Simulation summary

| formula | symmetry | system | functional | remark | result |
|---|---|---|---|---|---|
| a-InGaZnO4 cooled at a rate of 270 × 10¹² K/s | - | Ga atom (with a share of the trapped electrons; neighbours O at 1.89, 1.90, 1.95 and 2.19 Å; nearest metal Zn at 2.60 Å; 3.64 Å from the defect) at an O vacancy holding one H (charge -1; as H on metal; the missing O was bonded to 2 In and 2 Zn; nearest metals Zn at 1.8 Å, In at 2.1 Å, Zn at 2.1 Å, In at 2.4 Å and Ga at 3.3 Å) | r2SCAN ΔSCF | not checked against measurements; a learned potential made the glass; it may ionize in a larger cell; metals trap two of the electrons, and in HSE06 such forms are almost never as stable as charge +1; without the cell's charged background, about 0.2 eV higher per unit of positive charge | core-level Ga 2p binding-energy shift (relative to its element's mean in the defect-free film) -0.67 eV |
| Ga/Nb-substituted SrHfO3 in the perovskite structure (1 Hf-site Ga and 1 Hf-site Nb per 8 f.u.) | - | lowest arrangement found, stress-free, space group P-1, pseudocubic axes a ≤ b ≤ c, single domain at 0 K and fixed strain | DFT-PBEsol | the same calculation in r2SCAN+rVV10 missed its lab check | lowest principal static permittivity 30.6; middle principal static permittivity 33.3; highest principal static permittivity 43.4 |
| hexagonal La2O3 | P-3m1 | Ni on La's site, with the pure elements as reservoirs | DFT-HSE06 | a hybrid suits this metal reservoir poorly; not checked against measurements | formation energy with Fermi level in mid gap 6.35 eV; most stable charge with Fermi level in mid gap -1 e; formation energy with Fermi level at valence band top (charge +3) 4.12 eV; formation energy with Fermi level at valence band top (charge +2) 4.94 eV; formation energy with Fermi level at valence band top (charge 0) 7.53 eV; formation energy with Fermi level at valence band top (charge -1) 8.98 eV |
| monoclinic HfO2 | P21/c | As_{O}, O site type: 3 × Hf at mean 2.08 Å, spin polarization 1 μB at q = +2 and 0 μB at q = +1, metastable minimum used for q = +1 | DD-r2SCAN | it has rearranged away from the named sites; one charge is never the lowest (negative U); the host also self-traps holes; such values missed their lab check | emission width at 0 K (hole capture at charge +1) 0.50 eV |
| polar orthorhombic (Pca21) ZrO2 with Se on 1.56% of the anion sites | - | σ = 0, Zr32O63Se supercell | DFT (LDA) | not checked against measurements | lattice constant a 5.234 Å; lattice constant b 5.040 Å; lattice constant c 5.040 Å |
| a-SiO2 with an OH site density of 4.1 sites/nm² | - | reaction O-H* + Ru(EtCp)(dmpd) → O-Ru(EtCp)* + Hdmpd (Ru(EtCp)(dmpd) = (2,4-dimethylpentadienyl)(ethylcyclopentadienyl)ruthenium) at a full inhibitor layer of bis(dimethylamino)dimethylsilane (bound by SiMe2(NMe2)2 + H* → SiC4H12N* + C2H7N; 2.1 per nm²), less one molecule per cell,, 1.45 nm² slab cell, gas phase at 10 Pa | transition-state theory on HSE06-D3(BJ)//r2SCAN+rVV10 | not checked against measurements; from a constrained structure, not a true saddle; one patch of a glass that a learned potential made; the reference layer relaxed to a lower form; the slab has a lower form; with estimated vibrations | Arrhenius activation energy of the reaction from the adsorbed state (250 °C) 1.19 eV; log10 of the rate constant of the reaction from the adsorbed state in s⁻¹ (250 °C) 1.9; log10 of the reverse rate constant in s⁻¹ (250 °C) 12.1; log10 of the reaction probability per collision (250 °C) -9.1 |
| hcp Ca | - | r2SCAN-relaxed structure | DFT-r2SCAN | - | mean Fermi velocity 5.12 ×10⁵ m/s |
| ZnO | - | Li_{i}–Mg_{Zn} pair, charge +1, atom: Mg with 4 O at 1.96 to 2.00 Å, part of the defect | PBEsol ΔSCF on r2SCAN geometries | such values missed their lab check, which had only other elements; the frozen core may make Mg's shifts 10 to 20% too large | core-level Mg 2p binding-energy shift (relative to Mg on Zn's site at charge 0) 0.51 eV |
| reaction Cu(acac)2* → Cu(CH3C(O)CHC(CH2)O)(acac)* + H* on Al-terminated θ-CuAl2(001) precovered with 3.8 CH3 per nm² | - | 1.83 nm² cell, acac: acetylacetonate | optB88-vdW//rev-vdW-DF2 | the same calculation in rev-vdW-DF2 missed its lab check on clean surfaces' barriers; the surface itself rearranges; the search may have missed a lower arrangement of the layer | energy of the transition state relative to the gas-phase reactant -3.88 eV |
| rutile TiO2 with 2 Ti replaced by Al and 1 oxygen vacancy in a supercell of 16 formula units | - | epitaxial (001) film at a biaxial strain of -1%, most stable of the arrangements tested, Cm phase | DFT-PBEsol | not checked against measurements; the rutile cell can't hold a distortion that may lower it | computed band gap 1.97 eV |
| Ir | Fm-3m | Ir-site Bi at the (111) ISF | RPBE on r2SCAN geometries | not checked against measurements | segregation energy (on the site nearest the fault plane, negative if bound) -0.308 eV |
| anatase polymorph of TiO2 | - | film orientation: (112), biaxial strain: -0.5%, space group: C2/c, axes: ideal anatase cell with a ≤ b | DFT (LDA) | not checked against measurements | lattice constant a 3.740 Å; lattice constant b 3.740 Å; lattice constant c 9.437 Å; volume per formula unit 32.99 Å³; largest deviation of a cell angle from 90° 0.5 degrees |